{"formula": "α-cristobalite SiO₂(101) with a single-silanol density of 4.9 nm⁻²", "case": "reaction O-SiHMe(OEt)* + H2O → O-SiHMe(OH)* + EtOH (co-reactant's ligand exchange; following O-H* + SiHMe(OEt)2 → O-SiHMe(OEt)* + EtOH; the grafted Si is bonded to one O of the surface), 1.63 nm² supercell", "xc": "HSE06-D3(BJ)//r2SCAN+rVV10 with a CCSD(T) cluster correction", "remark": "not checked against measurements", "reactant adsorption energy (negative if bound) [eV]": -0.76, "reaction energy from separated reactants to separated products [eV]": 0.10, "ΔE (separated reactants → adsorbed products, before desorption) [eV]": -0.73, "E_des of the gas-phase product [eV]": 0.83}
{"formula": "bixbyite diindium trioxide", "sg": "Ia3̄", "case": "Ag-on-In substitution (AgIn), at the In site with 6 O neighbors (average distance 2.19 Å), spin moment 0 μB in the 0 charge state and 1 μB in the -1 charge state", "xc": "r2SCAN", "remark": "such values missed their lab check", "E_rel (q = 0, from the q = -1 geometry) [eV]": 0.77, "SHR in charge state 0, from the geometry of charge state -1": 17, "effective phonon energy at charge 0, 0/-1 configuration coordinate [meV]": 40, "E_rel (q = -1, from the q = 0 geometry) [eV]": 0.87, "SHR in charge state -1, from the geometry of charge state 0": 20, "effective phonon energy at charge -1, 0/-1 configuration coordinate [meV]": 38}
{"formula": "Si₄O₅N₂/Si(001)", "case": "N atom (bonded to 3 Si at 1.72 to 1.77 Å; 3.8 Å from the defect's centre; 1.7 Å into the amorphous Si4O5N2 from the interface) at a Si dangling bond (backed by three Si, a model of the Pb1 centre) with added O (charge +1; 0.5 Å into the Si from the interface) in a stack", "xc": "PBEsol ΔSCF on HSE06 geometries", "remark": "atoms' shifts narrowly missed their lab check; one small model of the interface", "ΔBE (N 1s, same atom, with defect minus without) [eV]": 0.69, "ΔEB^initial(N 1s) vs. the same atom without the defect [eV]": 0.97, "final-state (screening) contribution to the N 1s binding energy shift relative to the same atom in the defect-free structure [eV]": -0.28}
{"formula": "baddeleyite-type hafnium(IV) oxide", "case": "Ba-H pair (Ba_Hf–Hᵢ), N↑ − N↓ equivalent to 1 μB at q = -2 and 0 μB at q = -3", "xc": "HISS", "remark": "one charge is never the lowest (negative U); the host also self-traps holes; such values missed their lab check", "classical (Franck-Condon) emission energy for radiative hole capture at charge -3 [eV]": 1.40, "optical ionization energy (vertical) for hole detrapping from charge -2 [eV]": 5.37}
{"formula": "a-InGaO (In:Ga = 2:1)", "case": "In atom (bonded to 6 O at 2.11 to 2.26 Å), defect-free quenched configuration #3", "xc": "HSE06 on r2SCAN geometries", "remark": "such values missed their lab check, which had only other elements; a learned potential made the glass", "¹¹⁵In quadrupolar coupling constant C_Q [MHz]": 155}
{"formula": "a free-standing (100) film of 6 cation layers cut from polar orthorhombic (Pca21) ZrO2", "case": "polar axis c, 1×2 cell, bare, doped with 1 Nb for Zr and 1 N for O per 51 Å² cell, dopants in the middle layers", "xc": "one-shot HSE06 on r2SCAN+rVV10 orbitals and geometries", "remark": "not checked against measurements; the doped film is only metastable; the k-mesh can miss a band edge", "ionization potential (IP) at the face with the higher vacuum level [eV]": 8.25, "IE (lower-E_vac face) [eV]": 8.18, "EA (higher-vacuum-level surface) [eV]": 3.61, "EEA on the low-vacuum-level side of the slab [eV]": 3.54, "computed energy band gap (counting any surface states) [eV]": 4.64}
{"formula": "individual Mn atom on the (100) surface of Rh", "xc": "transition-state theory on r2SCAN+rVV10", "remark": "this method missed its lab check on barriers", "single-path hopping rate in the most favorable direction at 25 °C [s⁻¹]": 49, "single-path hopping rate in the most favorable direction at 100 °C [s⁻¹]": 7400, "single-path hopping rate in the most favorable direction at 250 °C [s⁻¹]": 2.2e+06, "single-path hopping rate in the most favorable direction at 400 °C [s⁻¹]": 5.3e+07}
{"formula": "a-InGaZnO (In:Ga:Zn = 1:1:2)", "case": "O atom (bonded to 4 Zn; 3.94 Å from the defect) at interstitial H (charge +1; as a hydroxyl; nearest metals Zn at 2.4 Å, In at 2.6 Å, In at 2.7 Å, Zn at 2.9 Å and Zn at 3.0 Å)", "xc": "r2SCAN", "remark": "not checked against measurements; a learned potential made the glass; without the cell's charged background, about 0.2 eV higher per unit of positive charge; with the core hole its sign may differ", "initial-state oxygen 1s core-electron binding energy minus its mean value in the film without defects [eV]": -0.52, "initial-state ΔBE(O 1s) vs. the same atom without the defect [eV]": 0.06}
{"formula": "sulfur diffusing through bulk ruthenium", "xc": "r2SCAN", "remark": "this method missed its lab check", "Arrhenius activation energy for diffusion, including any point-defect formation term [eV]": 2.99}
{"formula": "gaseous CF3", "case": "name: trifluoromethyl radical", "xc": "binary-encounter-Bethe (BEB) theory on G0W0 levels//ωB97X-D3(BJ)", "remark": "this method missed its lab check", "total electron-impact ionization cross section at the peak [Å²]": 5.06}
{"formula": "ordered Mg₀.₅Zn₀.₅O", "sg": "Pmc2₁", "case": "Pd-on-Zn substitution (PdZn), atomically ordered alloy", "xc": "DD-RSH-CAM", "E_ZPL (electron capture, initial charge +1) [eV]": 3.14, "Franck–Condon relaxation energy on electron trapping by the +1 charge state [eV]": 1.02, "average phonon energy for electron capture in charge state +1 [meV]": 75, "lower-bound estimate of the Huang–Rhys parameter S for electron trapping in charge state +1": 13.6, "classical CC-diagram barrier to nonradiative electron trapping by a defect of charge +1 [eV]": 1.10, "peak emission energy Eem for electron capture at charge +1 (if radiative) [eV]": 2.12}
{"formula": "N₂H₄(ad) → NH₂NH(ad) + H(ad) on EtCp/Ir(111) (EtCp precoverage 1.2 × 10¹⁴ cm⁻²)", "case": "surface cell area 1.61 nm²", "xc": "RPBE//rev-vdW-DF2", "remark": "any barrier to entering the layer is left out", "ETS − E(gas-phase reactant) [eV]": 0.31}